Computed values

compound; space group; case; functional; result; lab value
MnBSi; P21/m; (0 1 0) surface plane, film thickness 7.1 Å; DFT (LDA); "DOS within ~0.2 eV of E_F 0.553 states/eV per atom; spin polarisation in the vicinity of the Fermi level -10.17 %; highest spin magnetic moment among all atomic sites 1.034 μ_B"; -
CdO; Pmmn; neutral O vacancy (V_O) (site 2 of 2), 24-atom supercell; DFT (r2SCAN); "theoretical largest eigenvalue gap in the neighborhood of the Fermi level 0.218 eV; theoretical E_LUMO − E_HOMO 0.218 eV"; undoped CdO (Fm-3m): optical gap 2.5 eV (direct)